According to DFT (r2SCAN), PbPd2O4 (I41/a) has a ⟨q$_{Bader}$⟩(Pb) of 1.85 e, a ⟨q$_{Bader}$⟩(Pd) of 0.98 e and a ⟨q$_{Bader}$⟩(O) of -0.96 e.

At the DFT (r2SCAN) level, BaRh$_{2}$In$_{2}$ (#70) shows a Fermi-level density of states of 0.10 per eV per atom.

At the DFT (r2SCAN) level, LaRh$_{6}$Ge$_{3}$Sb (#187) shows an unscreened plasma energy of the conduction electrons of 3.26 eV, a lowest principal unscreened plasma frequency of 2.95 eV, a ħω of the lowest plasmon of 16.81 eV, a solar absorptance at zero transmittance of 46 %, a luminous transmittance of a 10 nm thick film of 23 % and a width of the photon-energy range with hyperbolic dispersion of 0.00 eV.

According to DFT (r2SCAN), CaAu2Sn (P63/mmc) has an Au–Sn nearest-neighbor distance of 2.87 Å and a Ca–Au nearest-neighbor distance of 3.09 Å.

According to DFT (r2SCAN), Ta$_{3}$Pd$_{2}$ (#139) has a ⟨q$_{Bader}$⟩(Ta) of 0.54 e and a ⟨q$_{Bader}$⟩(Pd) of -0.81 e.

At the DFT (r2SCAN) level, Sc$_{3}$InO (#8) shows a mean Bader atomic volume of scandium of 14.3 Å³, a mean Bader atomic volume of indium of 38.7 Å³ and a mean Bader atomic volume of oxygen of 12.7 Å³.

According to DFT (r2SCAN), Y$_{2}$H$_{2}$TeSe (#164) has a principal component of the electric field gradient at the yttrium site of 3.89 ×10²¹ V/m², an asymmetry parameter of the electric field gradient at Y of 0.00, a principal component of the electric field gradient at the hydrogen site of -0.41 ×10²¹ V/m², an asymmetry parameter of the electric field gradient at H of 0.00, an absolute value of the nuclear quadrupole coupling constant of hydrogen of 0.029 MHz and a highest ν$_{NQR}$(H) of 0.021 MHz.

According to DFT (r2SCAN), LaAgSbO (P4/nmm) has a principal component of the electric field gradient at the lanthanum site of 9.07 ×10²¹ V/m², an asymmetry parameter of the electric field gradient at La of 0.00, an absolute value of the nuclear quadrupole coupling constant of lanthanum of 45.2 MHz, a highest ν$_{NQR}$(La) of 9.68 MHz, a principal component of the electric field gradient at the silver site of -0.25 ×10²¹ V/m² and an asymmetry parameter of the electric field gradient at Ag of 0.00.

According to DFT (r2SCAN), Ti$_{3}$NiIr$_{2}$Ga$_{2}$Al (#38) has an electronic density of states N(E$_{F}$) with SO coupling of 0.19 per eV per atom.

According to DFT (r2SCAN), Ta$_{2}$PdAl$_{3}$ (#194) has a Pd–Al nearest-neighbor distance of 2.51 Å and a closest Ta–Ta contact distance of 2.86 Å.

According to DFT (r2SCAN), LaMgNiIn$_{3}$ (#51) has a 5d-projected electron count per La site in the occupied bands of 2.3, a mean energy of the filled lanthanum 5d states measured from the Fermi level of -2.38 eV, a 4f-projected electron count per La site in the occupied bands of 0.2, a mean energy of the filled lanthanum 4f states measured from the Fermi level of -1.49 eV, a 3d-projected electron count per Ni site in the occupied bands of 8.9 and a mean energy of the filled nickel 3d states measured from the Fermi level of -2.06 eV.

At the DFT (r2SCAN) level, Th$_{8}$In (#139) shows a PDOS(E$_{F}$) of thorium 6d orbitals per eV per atom of Th of 0.91, a PDOS(E$_{F}$) of thorium 5f orbitals per eV per atom of Th of 0.40, a PDOS(E$_{F}$) of indium 5s orbitals per eV per atom of In of 0.11 and a PDOS(E$_{F}$) of indium 5p orbitals per eV per atom of In of 0.37.